1. Ca<sub>2</sub>ScCrO<sub>6</sub> (P2<sub>1</sub>/c): r2SCAN+U elastic constant (C44) 103 GPa, elastic constant (C55) 89.2 GPa, elastic constant (C66) 99.2 GPa, elastic constant (C15) -0.1 GPa, elastic constant (C25) 6.9 GPa, elastic constant (C35) -15.1 GPa
2. La<sub>6</sub>MgSn<sub>2</sub>S<sub>14</sub> (P3): r²SCAN elastic constant (C11) 102 GPa, elastic constant (C12) 35.5 GPa, elastic constant (C13) 48.0 GPa, elastic constant (C33) 71.5 GPa, elastic constant (C44) 36.2 GPa, elastic constant (C14) -2.8 GPa
3. MgZr<sub>3</sub>O (Cmcm): r²SCAN elastic constant (C44) 61.4 GPa, elastic constant (C55) 66.2 GPa, elastic constant (C66) 79.3 GPa
4. TlV4O10 (P-1): r2SCAN+U elastic constant (C45) -2.1 GPa, elastic constant (C46) 0.1 GPa, elastic constant (C56) 1.2 GPa
5. Y<sub>2</sub>PdZn (Fm-3m): r²SCAN elastic constant (C11) 122 GPa, elastic constant (C12) 59.6 GPa, elastic constant (C44) 33.0 GPa
6. sodium tetraiodoaluminate (Pnma): r2SCAN+rVV10 elastic constant (C44) 3.7 GPa, elastic constant (C55) 6.9 GPa, elastic constant (C66) 3.6 GPa
7. rhenium ditelluride (P-1): r2SCAN+rVV10 elastic constant (C44) 11.6 GPa, elastic constant (C55) 12.4 GPa, elastic constant (C66) 63.9 GPa, elastic constant (C14) -0.3 GPa, elastic constant (C15) 0.8 GPa, elastic constant (C16) 2.7 GPa
8. Y<sub>2</sub>BiSb (I4<sub>1</sub>/amd): r2SCAN+rVV10 elastic constant (C11) 153 GPa, elastic constant (C12) 18.0 GPa, elastic constant (C13) 18.0 GPa, elastic constant (C33) 153 GPa, elastic constant (C44) 26.6 GPa, elastic constant (C66) 26.4 GPa
9. Mg<sub>6</sub>Rh<sub>5</sub>Ga (Immm): r²SCAN elastic constant (C44) 85.0 GPa, elastic constant (C55) 37.2 GPa, elastic constant (C66) 79.9 GPa
10. Ni<sub>3</sub>PdGa<sub>3</sub>Al (R3): r²SCAN elastic constant (C11) 249 GPa, elastic constant (C12) 114 GPa, elastic constant (C13) 126 GPa, elastic constant (C33) 238 GPa, elastic constant (C44) 77.5 GPa, elastic constant (C14) 2.0 GPa
11. YZrW<sub>4</sub> (F-43m): r²SCAN elastic constant (C11) 275 GPa, elastic constant (C12) 158 GPa, elastic constant (C44) 79.2 GPa
12. GaAl<sub>2</sub>P<sub>3</sub> (Cc): r²SCAN elastic constant (C46) -14.9 GPa